Calculated properties

We ran PBEsol on r2SCAN geometries on Au at an Nb site in a-Ni60Nb40 (mean over sites) (remark: not checked against measurements; a learned potential made the glass; only 2 sites gave a value; sites were chosen for an easy hop of the host's atom) and found that its binding energy of the solute–V_Nb pair at neighbouring sites (positive = bound) is -0.11 eV and its migration energy for exchange with a neighbouring Nb vacancy is 0.95 eV.